[r²SCAN] NaCa2C6S2 (space group P3m1): atomic volume = 15.4 Å³/atom
[r²SCAN] InGa3N4 (space group Pmn21): atomic volume = 12.3 Å³/atom